Simulation summary

Ti2SnC MAX phase (P63/mmc) was studied in LAK, where its formation energy equals -0.65 eV per atom.